Computed values

## Ru2Si (space group Pnma), stoichiometric crystal
PBEsol + transition-state theory with r²SCAN vibrations results
remark: the same calculation in r2SCAN missed its lab check on diffusion in compounds; a lower path may exist
diffusion activation energy Q in the c direction at 300 °C for net transport of entire formula units (not tracer diffusion): 3.99 eV
log10 of the mass-transport (not tracer) diffusion coefficient of whole formula units in cm²/s at 100 °C along the c axis: -53.4
log10 of the mass-transport (not tracer) diffusion coefficient of whole formula units in cm²/s at 300 °C along the c axis: -34.5
log10 of the mass-transport (not tracer) diffusion coefficient of whole formula units in cm²/s at 400 °C along the c axis: -29.3

## Pt2Al3 (space group P-3m1), 0.2 at.% excess Al
r²SCAN + transition-state theory with r²SCAN vibrations results
remark: this method missed its lab check on diffusion in compounds; a lower path may exist
Ea(Df.u., ⊥ c, 300 °C) for net transport of whole formula units, non-tracer: 2.80 eV
log10[Df.u. (cm² s⁻¹)] for net mass transport, not tracer diffusion, at 100 °C, ⊥ c: -41.5
log10[Df.u. (cm² s⁻¹)] for net mass transport, not tracer diffusion, at 300 °C, ⊥ c: -28.3
log10[Df.u. (cm² s⁻¹)] for net mass transport, not tracer diffusion, at 400 °C, ⊥ c: -24.7
pre-exponential factor of the net-transport (non-tracer) diffusion coefficient of whole formula units in the basal plane: 0.0002 cm²/s
basal-plane activation volume for net diffusive transport of whole formula units (not tracer diffusion): 0.68 atomic volumes